DFT results

| crystal | space group | system | functional | result |
|---|---|---|---|---|
| RuBe3 | I4/mmm, no. 139 | - | r2SCAN meta-GGA | bulk elastic modulus 189 GPa |
| Os3GaAlGe3 | P-4 | - | HSE06 hybrid DFT | theoretical energy gap 1.28 eV |
| CrTi2V2O8 | Pc, no. 7 | - | r²SCAN+U | maximum on-site magnetic moment 2.39 μB; μ0M 0.09 T; magnetic energy difference ΔE = E_other − EFM (lowest-energy other order) -52 meV per magnetic atom |
| Ta2CuZn3 | P63/mmc | (10-11) surface | r2SCAN meta-GGA | specific surface energy 2.19 J/m^2 |
| Si7C | P-43m, no. 215 | - | r2SCAN meta-GGA | E_f 0.19 eV per atom |
| L-SbOF | Pnma, no. 62 | - | HSE06 hybrid DFT | theoretical direct gap Eg^dir 4.67 eV; theoretical fundamental gap including spin–orbit effects 4.40 eV; ρ 4.83 g/cm³; energy above the convex hull of competing phases -8 meV/atom |
| MgGaSiAs3 | Cc, no. 9 | carriers: holes, per-atom: 0.1 | r2SCAN meta-GGA | r2SCAN superconducting transition temperature at a doping of 0.1 holes per atom 5.9 K; r2SCAN-based critical temperature for superconductivity in anisotropic theory under p-type doping of 0.1 holes per atom 6.3 K; λ (r2SCAN, 0.1 holes/atom) 0.78; ω_log (r2SCAN, 0.1 holes/atom) 12.7 meV |
| NaH | P63/mmc | - | HSE06 hybrid DFT | theoretical direct gap Eg^dir 5.56 eV |
| ScTi2Os3 | P4/mmm | spin-orbit: if heavy | the Boltzmann equation for a metal (on r²SCAN's electron-phonon coupling, with PBEsol's spin-orbit correction) | resistivity due to phonon scattering at 300 K, calculated with the r2SCAN functional and any correction for spin-orbit interaction 7.59 μΩ cm; r2SCAN electron-phonon resistivity at 300 K in the lowest-resistivity direction, including any SOC correction 6.79 μΩ cm; maximum-to-minimum directional resistivity ratio from r2SCAN with any spin-orbit coupling correction 1.46; conduction-electron mean free path at 300 K calculated with r2SCAN plus any correction for spin-orbit interaction 21.1 nm; electron Drude lifetime τD at T = 300 K from r2SCAN, with spin–orbit correction if any 25.9 fs; r2SCAN resistivity of a square wire of width 8 nm at 300 K, including any spin-orbit correction 21.8 μΩ cm |
| TiAl5 | Cmmm, no. 65 | (151) face | r2SCAN meta-GGA | specific surface energy 1.09 J/m^2 |
| SbSiSe3 | R-3, no. 148 | - | r²SCAN+rVV10 | G 15 GPa; modulus of elasticity 38 GPa |
| LiBa2ReH6 | Fm-3m | - | Meep, on r²SCAN with the gap of HSE06 | ER of the wire-grid polarizer (WGP) at 193 nm 37.8 dB; wire grid polarizer transmission (193 nm) 20 % |
| Ag2MgSiTe4 | I-42m, no. 121 | temperature: 300 | DFT (PBEsol) | maximum directional κ_lat at T = 300 K from the phonon BTE with PBEsol force constants 1.21 W/m·K; average κL at 300 K without isotope scattering (PBEsol, phonon BTE) 1.11 W/m·K; PBEsol-BTE ratio of four-phonon to total scattering for heat-transporting modes at T = 300 K 25.8 %; mean free path at which the normalised cumulative κph reaches 0.5 at 300 K in PBEsol BTE calculations 18.4 nm; κL along a at 300 K (PBEsol, phonon BTE) 1.21 W/m·K; BTE-calculated LTC parallel to the b axis at 300 K using the PBEsol functional 1.21 W/m·K |
| La7Mg2N8 | P6_3/mmc, no. 194 | - | r2SCAN meta-GGA | ρ 6.39 g/cm³; energy above the convex hull of competing phases 26 meV/atom; cohesive energy (E_coh) 5.45 eV per atom; D(EF) 0.17 per eV per atom |
| TlBa2BiTi4O12 | Amm2, no. 38 | - | HSE06 hybrid DFT | theoretical fundamental gap including spin–orbit effects 2.82 eV |
| Li2In3Ge3 | P-3m1, no. 164 | (01-12) face | DFT (PBEsol) | work function Φ 3.88 eV |